DFT results

formula  symmetry  system  method  remark  energy barrier for dissociating gaseous H2S on the surface from a machine learning force field (MLFF), with structures optimised by the same model [eV]
Cu7Al  Fm-3m  (111) surface  PET-MAD, on structures that it relaxed and DFT didn't  on the Cu side of (111), with the saddle 0.32 eV below the gas  0.00